[r2SCAN+rVV10] NaBiTe₂ (sodium bismuth telluride) in R3̄m: calculated direct band gap = 1.64 eV, calculated E_g^SOC = 0.64 eV